Compound, Space group, System, Method, "d_min(Ca–O), q = 0 [Å]", Magnitude of the Ca displacement from its lattice site for defect charge 0 [Å], "d_min(Ca–O), q = -2 [Å]", Magnitude of the Ca displacement from its lattice site for defect charge -2 [Å]
cubic STO, "Pm-3m, no. 221", Ca replacing Ti, DFT (r2SCAN), 2.14, 0.21, 2.15, 0.00